Calculated properties

When Mg2Ir2Ge [Immm] is calculated with r²SCAN, the principal component of the electric field gradient at the iridium site is -36.5 ×10²¹ V/m² and the EFG asymmetry parameter η at the Ir site is 0.07. When tetragonal LaRuIrP₂ [I4̄m2, tetragonal] is calculated with r²SCAN, the principal component of the electric field gradient at the ruthenium site is 0.89 ×10²¹ V/m². When orthorhombic AuGeS [Pca2₁, orthorhombic] is calculated with r²SCAN, the principal component of the electric field gradient at the gold site is 8.87 ×10²¹ V/m², the EFG asymmetry parameter η at the Au site is 0.96, the size of the Au NMR quadrupolar coupling CQ is 117 MHz and the frequency of the uppermost Au NQR line is 67.1 MHz. When monoclinic Pd₃Au₂Al₂ [C2/m, monoclinic] is calculated with r²SCAN, the principal component of the electric field gradient at the gold site is 14.8 ×10²¹ V/m², the EFG asymmetry parameter η at the Au site is 0.79, the size of the Au NMR quadrupolar coupling CQ is 195 MHz and the frequency of the uppermost Au NQR line is 107 MHz. When orthorhombic FrLaHgS₃ [Cmcm, orthorhombic] is calculated with r2SCAN+rVV10, the principal component of the electric field gradient at the mercury site is -26.7 ×10²¹ V/m², the EFG asymmetry parameter η at the Hg site is 0.08, the size of the Hg NMR quadrupolar coupling CQ is 250 MHz and the frequency of the uppermost Hg NQR line is 125 MHz. We ran r²SCAN on tetragonal Nb₂PtGa [P4/mmm, tetragonal] and found that its principal component of the electric field gradient at the platinum site is -22.4 ×10²¹ V/m² and its EFG asymmetry parameter η at the Pt site is 0.00. When tetragonal Y₂NiPtC [P4/mmm, tetragonal] is calculated with r²SCAN, the principal component of the electric field gradient at the platinum site is 0.89 ×10²¹ V/m² and the EFG asymmetry parameter η at the Pt site is 0.00. When Pr3Os4Ge13 [Pm-3n] is calculated with r²SCAN, the principal component of the electric field gradient at the osmium site is 6.02 ×10²¹ V/m², the EFG asymmetry parameter η at the Os site is 0.00, the size of the Os NMR quadrupolar coupling CQ is 125 MHz and the frequency of the uppermost Os NQR line is 62.6 MHz. When trigonal CaGeIrO₆ [P3̄1c, trigonal] is calculated with r²SCAN, the principal component of the electric field gradient at the iridium site is 5.75 ×10²¹ V/m², the EFG asymmetry parameter η at the Ir site is 0.17, the size of the Ir NMR quadrupolar coupling CQ is 114 MHz and the frequency of the uppermost Ir NQR line is 57.0 MHz. When orthorhombic Hf₂IrPd [Cmcm, orthorhombic] is calculated with r²SCAN, the principal component of the electric field gradient at the iridium site is -21.3 ×10²¹ V/m², the EFG asymmetry parameter η at the Ir site is 0.18, the size of the Ir NMR quadrupolar coupling CQ is 420 MHz and the frequency of the uppermost Ir NQR line is 211 MHz. We ran r2SCAN+rVV10 on monoclinic ordered Cs₃AuI₁.₅Br₀.₅ [C2/m, monoclinic] and found that its principal component of the electric field gradient at the gold site is -1.26 ×10²¹ V/m², its EFG asymmetry parameter η at the Au site is 0.00, its size of the Au NMR quadrupolar coupling CQ is 16.6 MHz and its frequency of the uppermost Au NQR line is 8.32 MHz. When tetragonal Mg₂PtAg [P4/mmm, tetragonal] is calculated with r²SCAN, the principal component of the electric field gradient at the platinum site is 7.62 ×10²¹ V/m² and the EFG asymmetry parameter η at the Pt site is 0.00. When tetragonal Cs₂AuICl₆ [I4/mmm, tetragonal] is calculated with r2SCAN+rVV10, the principal component of the electric field gradient at the gold site is -29.3 ×10²¹ V/m² and the EFG asymmetry parameter η at the Au site is 0.00. We ran r²SCAN on tetragonal Ni₂PtIn [I4/mmm, tetragonal] and found that its principal component of the electric field gradient at the platinum site is -5.12 ×10²¹ V/m² and its EFG asymmetry parameter η at the Pt site is 0.00. When monoclinic HgFeO₃ [P2₁/m, monoclinic] is calculated with r2SCAN+U+rVV10, the principal component of the electric field gradient at the mercury site is 32.8 ×10²¹ V/m², the EFG asymmetry parameter η at the Hg site is 0.35, the size of the Hg NMR quadrupolar coupling CQ is 307 MHz and the frequency of the uppermost Hg NQR line is 157 MHz. When CoRu4Ir4 [I4/mmm] is calculated with r²SCAN, the principal component of the electric field gradient at the iridium site is 3.96 ×10²¹ V/m², the EFG asymmetry parameter η at the Ir site is 0.39, the size of the Ir NMR quadrupolar coupling CQ is 78.2 MHz and the frequency of the uppermost Ir NQR line is 40.1 MHz. We ran r²SCAN on tetragonal TaNb₂Au₂ [I4/mmm, tetragonal] and found that its principal component of the electric field gradient at the gold site is -8.53 ×10²¹ V/m², its EFG asymmetry parameter η at the Au site is 0.00, its size of the Au NMR quadrupolar coupling CQ is 113 MHz and its frequency of the uppermost Au NQR line is 56.4 MHz. We ran r²SCAN on hexagonal Ti₂AuAl₃ [P6₃/mmc, hexagonal] and found that its principal component of the electric field gradient at the gold site is 3.76 ×10²¹ V/m² and its EFG asymmetry parameter η at the Au site is 0.00. We ran r2SCAN+rVV10 on monoclinic PtV₂Te₆ [C2/m, monoclinic] and found that its principal component of the electric field gradient at the platinum site is 4.29 ×10²¹ V/m², its EFG asymmetry parameter η at the Pt site is 0.24 and its EFG asymmetry parameter η at the V site is 0.03. We ran r²SCAN on tetragonal LiHgPdF₆ [P4₂nm, tetragonal] and found that its principal component of the electric field gradient at the mercury site is -16.1 ×10²¹ V/m² and its EFG asymmetry parameter η at the Hg site is 0.88. When orthorhombic Na₃IrH₆ [Pnma, orthorhombic] is calculated with r²SCAN, the principal component of the electric field gradient at the iridium site is 3.78 ×10²¹ V/m², the EFG asymmetry parameter η at the Ir site is 0.49, the size of the Ir NMR quadrupolar coupling CQ is 74.7 MHz and the frequency of the uppermost Ir NQR line is 38.8 MHz. When C15H14AuCl2NS2 [C2/c] is calculated with r2SCAN+rVV10, the principal component of the electric field gradient at the gold site is 8.98 ×10²¹ V/m² and the EFG asymmetry parameter η at the Au site is 0.30. When monoclinic Pd₂Cu₂Au [C2/m, monoclinic] is calculated with r²SCAN, the principal component of the electric field gradient at the gold site is 7.79 ×10²¹ V/m², the EFG asymmetry parameter η at the Au site is 0.41, the size of the Au NMR quadrupolar coupling CQ is 103 MHz and the frequency of the uppermost Au NQR line is 53.0 MHz. When Ba2PtBi6 [P-3m1] is calculated with r2SCAN+rVV10, the principal component of the electric field gradient at the platinum site is -5.92 ×10²¹ V/m² and the EFG asymmetry parameter η at the Pt site is 0.00. We ran r2SCAN+rVV10 on α-(O₂)AuF₆ and found that its principal component of the electric field gradient at the gold site is -7.37 ×10²¹ V/m², its EFG asymmetry parameter η at the Au site is 0.25, its size of the Au NMR quadrupolar coupling CQ is 97.4 MHz and its frequency of the uppermost Au NQR line is 49.2 MHz. When orthorhombic CsKHgS₂ [Cmme, orthorhombic] is calculated with r2SCAN+rVV10, the principal component of the electric field gradient at the mercury site is -77.1 ×10²¹ V/m², the EFG asymmetry parameter η at the Hg site is 0.10, the size of the Hg NMR quadrupolar coupling CQ is 721 MHz and the frequency of the uppermost Hg NQR line is 361 MHz. When orthorhombic Ta₂RhAu [Pmmm, orthorhombic] is calculated with r²SCAN, the principal component of the electric field gradient at the gold site is 17.9 ×10²¹ V/m², the EFG asymmetry parameter η at the Au site is 0.97, the size of the Au NMR quadrupolar coupling CQ is 237 MHz and the frequency of the uppermost Au NQR line is 136 MHz. When Sc3OsO [Cmcm] is calculated with r²SCAN, the principal component of the electric field gradient at the osmium site is 14.5 ×10²¹ V/m², the EFG asymmetry parameter η at the Os site is 0.31, the size of the Os NMR quadrupolar coupling CQ is 302 MHz and the frequency of the uppermost Os NQR line is 154 MHz. When orthorhombic CsAuNpTe₃ [Cmcm, orthorhombic] is calculated with r2SCAN+rVV10, the principal component of the electric field gradient at the gold site is -5.36 ×10²¹ V/m² and the EFG asymmetry parameter η at the Au site is 0.18. When tetragonal Zr₄CoIr [I422, tetragonal] is calculated with r²SCAN, the principal component of the electric field gradient at the iridium site is -17.3 ×10²¹ V/m², the EFG asymmetry parameter η at the Ir site is 0.02, the size of the Ir NMR quadrupolar coupling CQ is 341 MHz and the frequency of the uppermost Ir NQR line is 171 MHz. We ran r²SCAN on RhPtCu3 [C2/m] and found that its principal component of the electric field gradient at the platinum site is -1.97 ×10²¹ V/m² and its EFG asymmetry parameter η at the Pt site is 0.54. We ran r²SCAN on monoclinic LiBi₂IrO₆ [P2₁/c, monoclinic] and found that its principal component of the electric field gradient at the iridium site is 3.95 ×10²¹ V/m², its EFG asymmetry parameter η at the Ir site is 0.72, its size of the Ir NMR quadrupolar coupling CQ is 78.0 MHz and its frequency of the uppermost Ir NQR line is 42.3 MHz.